DFT results

## a-InGaZnO (In:Ga:Zn = 2:1:1), In atom (bonded to 6 O; 3.89 Å from the defect) at an O vacancy (charge 0; the missing O was bonded to 2 In and 1 Ga; nearest metals Ga at 1.6 Å, In at 1.7 Å, In at 2.2 Å, Zn at 3.8 Å and In at 3.9 Å)
HSE06 on r2SCAN geometries results
remark: such values missed their lab check, which had only other elements; a learned potential made the glass
¹¹⁵In quadrupolar coupling constant C_Q: 170 MHz

## adsorbed SiH on the Co/Si-terminated (100) surface of CoSi, in-plane cell area 1.17 nm²
rev-vdW-DF2 results
remark: a forced packing, past saturation
work function for an areal density of 15.4 adsorbates per nm²: 4.34 eV
q_Bader per adsorbate (average, 15.4 nm⁻²): 0.08 e

## hafnium(IV) silicate in I41/amd, complex of aluminum at the silicon position and phosphorus at the silicon position, Cs geometry, charge q = 0
RPBE at r2SCAN's lattice results
average distance between the defect P atom and 4 neighboring O atoms: 1.549 Å

## oxygen vacancy in amorphous indium–gallium–zinc oxide (In:Ga:Zn atomic ratio 1:2:1), number of atoms: 171, sample index: 4
HSE06 (relaxed in HSE06) + transition-state theory with r2SCAN prefactors results
remark: a learned potential made the glass; not checked against measurements; corrected for the glass's own relaxation
log10 of the defect diffusion coefficient in cm²/s for charge state +2 at 100 °C: -27.0
log10 of the defect diffusion coefficient in cm²/s for charge state +2 at 200 °C: -21.7
log10 of the defect diffusion coefficient in cm²/s for charge state +2 at 300 °C: -18.1
log10 of the defect diffusion coefficient in cm²/s for charge state +2 at 400 °C: -15.6

## a-InGaZnO (In:Ga:Zn = 5:1:6), O atom (neighbours Zn at 1.95 Å (which has 4 O), In at 2.04 Å (5 O), In at 2.09 Å (6 O)), pristine, quenched model 4, 1 eV broadening, energies calibrated against the measured ZnO peak
r2SCAN with half a core hole results
remark: not checked against measurements; a learned potential made the glass
O K-edge XAS peak cross-section (1st of 3 peaks): 0.79 Mb
O K-edge absorption cross section at the 2nd of 3 peaks: 1.08 Mb
O K-edge absorption cross section at the 3rd of 3 peaks: 0.86 Mb

## bare GaAs(110) surface, surface As atom (bonded to 3 Ga, and to Ga of the adsorbate; 0.2 Å below the adsorbate-free surface's top heavy atom) beside reacted GaMe3 (split into C2H6Ga (on As) and CH3 (on Ga)), at a coverage of 0.74/nm²
PBEsol ΔSCF on r2SCAN+rVV10 geometries results
remark: its lab check passed, but had no case like this; its calibration, in a metal, may not carry over; other products may be lower
As 3d5/2 XPS binding energy referred to the vacuum level of the surface before adsorption and calibrated to a single measured peak: 45.93 eV

## a-Al2O3 slab with 7.2 surface OH per nm², reaction [CH3S]* + MoO2Cl2 → Cl* + [CH3S]MoO2Cl at a full inhibitor layer of methanethiol (bound by MeSH + OH* → CH3S* + H2O; 4.5 per nm²), cell footprint 1.11 nm², gas pressure set to 10 Pa
transition-state theory on optB88-vdW//r2SCAN+rVV10 results
remark: not checked against measurements; an unconfirmed saddle; one patch of a glass that a learned potential made; the slab has a lower form; with estimated vibrations
log10 of net reaction events per site per second at 250 °C, disregarding competing reactions: 2.4
log10 of net reaction events per site per second at 400 °C, disregarding competing reactions: 1.8
log10 of net reaction events per site per second at 550 °C, disregarding competing reactions: 1.5

## cubic scandium sesquioxide in Ia-3, chromium at an interstitial site
HSE06 results
remark: a lower state may be missing; this method missed its lab check on levels
zero-phonon line energy E_ZPL for capture of a hole by the defect with charge +2: 3.33 eV
relaxation energy for hole capture in charge state +2: 1.06 eV
mean phonon energy Eph for capture of a hole by the +2 charge state: 70 meV
lower bound on the HR factor for hole capture at charge +2: 15.1
classical hole capture barrier (q = +2): 1.23 eV
PL band maximum ħω_max for radiative capture of a VBM hole in charge state +2: 2.27 eV

## SiO2(101) (α-cristobalite, 4.9 single silanols/nm²), band of the O-H stretch of hydrogen-bonded OH bonded to Si (one mode per cell) at the reacting site after the step Mo(CO)6 → Mo(CO)5* + CO, in-plane cell area of 1.6 nm²
r2SCAN+rVV10 results
remark: not checked against measurements; the product may have lower forms
infrared band strength per cell for out-of-plane polarisation: 170 km/mol

## 4H-carborundum in P63mc, cadmium at the carbon position, Wyckoff 2b site, 4-fold coordinated by Si, mean neighbour distance 1.88 Å
DD-RSH-CAM results
(0/+) charge transition level above the VBM: 2.02 eV
(0/+) charge transition level below the CBM: 1.32 eV
(-/0) charge transition level above the VBM: 2.76 eV
(-/0) charge transition level below the CBM: 0.58 eV

## the reaction SiHI3* → SiHI2* + I* on Si-terminated ZrSi2(021) (axes c < a < b)
optB88-vdW//rev-vdW-DF2 results
remark: not checked against measurements
reaction energy for separately adsorbed reactants and products: -1.74 eV

## a bilayer of WSSe (Se-W-S from the bottom) on WSSe (S-W-Se from the bottom) in AbA AbA stacking, sites lettered from the bottom, anions in capitals
rev-vdW-DF2 results
remark: not checked against measurements; sensitive to the choice of valence shells
ΔE relative to AbA BcB stacking: 65.40 meV per unit cell
vdW gap d_vdW (atomic plane to atomic plane): 3.803 Å

## isolated neutral Y–Ir atom pair, lowest-lying electronic state obtained
scalar-relativistic r2SCAN results
highest occupied molecular orbital energy at a separation of 0.35 Å: -4.64 eV
highest occupied molecular orbital energy at a separation of 0.4 Å: -1.82 eV
highest occupied molecular orbital energy at a separation of 0.45 Å: -2.26 eV
highest occupied molecular orbital energy at a separation of 0.5 Å: -2.77 eV
highest occupied molecular orbital energy at a separation of 0.6 Å: -2.60 eV
highest occupied molecular orbital energy at a separation of 0.7 Å: -2.37 eV

## a-InGaZnO4, In atom (bonded to 5 O; 2.93 Å from the defect) at an O vacancy (charge 0; the missing O was bonded to 1 In, 1 Ga and 2 Zn; nearest metals Zn at 1.5 Å, Ga at 2.0 Å, Zn at 2.3 Å, In at 2.9 Å and Ga at 3.3 Å)
LAK on r2SCAN geometries results
remark: such values missed their lab check, which had only other elements; a learned potential made the glass
¹¹⁵In quadrupolar coupling constant C_Q: 228 MHz

## ZnS in F-43m, slip by 1/2[1-10] on (111), in the shuffle set, with 2×10²⁰ free electrons per cm³
r2SCAN results
remark: not checked against measurements
γus (normal relaxation only): 963 mJ/m²
u_max/u_slip on the γ-line, with relaxation only perpendicular to the slip plane: 0.5
ideal shear strength (atoms relaxed only normal to the slip plane): 8.46 GPa

## an isolated pair of neutral Si and V atoms, lowest electronic state found, head-on collision, by centre-of-mass energy
scalar-relativistic PBE0 results
remark: not checked against measurements
minimum internuclear distance at a collision energy of 1000 eV: 0.4399 Å
minimum internuclear distance at a collision energy of 3000 eV: 0.2879 Å

## Al5Mo in R-3c, exchange of a host Al atom with a neighboring Al vacancy, Al(18e) → equivalent Al(18e), d = 2.79 Å, jump vector (-0.66, -0.34, 0) in units of a, b, c
r2SCAN results
remark: not checked against measurements
migration energy Em: 0.51 eV

## SiCl2OC(CH3)(CHC(CH3)(O))* → acac* + SiCl2* on the Ru/Si-terminated (110) surface of CsCl-type RuSi, acac: acetylacetonate
rev-vdW-DF2 results
remark: this method missed its lab check
transition-state energy relative to the adsorbed reactant: 1.10 eV

## monoclinic (P21/c) HfO2 with Mg on 3.12% of the cation sites and compensating vacancies on 1.56% of the O sites, clamped to the polar phase's (111) plane at +1% biaxial strain, in its own lowest orientation, one quasi-random Hf31MgO63 cell
r2SCAN+rVV10 results
remark: not checked against measurements
smallest pseudocubic lattice constant: 4.917 Å
bpc (apc ≤ bpc ≤ cpc): 5.064 Å
largest of the three pseudocubic cell lengths: 5.274 Å

## Si(110), with one H on each top Si atom versus amorphous HfO2 with 6.7 OH per nm², initial uptake of MoO2Cl2 after the inhibitor (dimethylamino)trimethylsilane (100 Pa; a layer with a one-molecule gap in each cell wherever it stays), precursor partial pressure 10 Pa
transition-state theory on optB88-vdW//r2SCAN+rVV10 (no better than guessing on published processes) results
remark: r2SCAN+rVV10 missed its lab check on sticking probabilities; first steps on ideal surfaces, not a film's selectivity; one patch of a glass that a learned potential made; the limits are for a further step that takes 1 s or no time; this approach missed its lab check on selectivity
lower limit of log10 of the uptake rate on H-terminated Si(110) over that on HfO2 (250 °C): -10.6
upper limit of log10 of the uptake rate on H-terminated Si(110) over that on HfO2 (250 °C): -9

## S at the Σ3 (111)[1-10] symmetric tilt grain boundary in bcc Mo, 1.45 solute atoms per nm²
RPBE results
remark: the same calculation in r2SCAN missed its lab check
segregation energy at the most favorable segregation site, referenced to the lowest-energy bulk Mo site (negative means segregation is favorable): -2.00 eV

## amorphous In-Ga-Zn oxide (In:Ga:Zn = 3:1:2), O atom (bonded to 3 In and 1 Zn at 2.02 to 2.26 Å) (the 2nd highest in coupling of 3 such), defect-free, quenched sample 4
HSE06 on r2SCAN geometries results
remark: such values missed their lab check; a learned potential made the glass
¹⁷O C_Q: 1.31 MHz

## zirconium monosilicide in Cmcm, 0.2 at.% Si-rich
r2SCAN + dilute-defect thermodynamics results
remark: this method missed its lab check on diffusion in compounds; a lower path may exist
Ea,eff(V_Si, ∥b, 300 °C), formation + migration: 9.00 eV
Ea,eff(V_Zr, ∥b, 300 °C), formation + migration: 5.39 eV
Ea = E_f + Em for diffusion along [010] mediated by Si antisite-vacancy pairs at 300 °C, effective value: 3.66 eV
Ea = E_f + Em for diffusion along [010] mediated by Zr antisite-vacancy pairs at 300 °C, effective value: 15.17 eV
total effective activation energy along b for diffusion by vacancy pairs (divacancies) at 300 °C, formation plus migration: 6.78 eV
sum of effective formation and migration energies for Si interstitial diffusion along b at 300 °C: 5.72 eV

## a-AlOF, reaction AlCl2* + F* + SiCl4(g) → AlCl3* + SiFCl3(g) at a top Al atom (originally bonded to 4 F and 2 O), rebuilt surface structure, A_cell = 1.39 nm²
rev-vdW-DF2//r2SCAN+rVV10 results
remark: not checked against measurements; a state may be metastable; one site of one small amorphous model
reaction energy of the ligand's uptake: 0.31 eV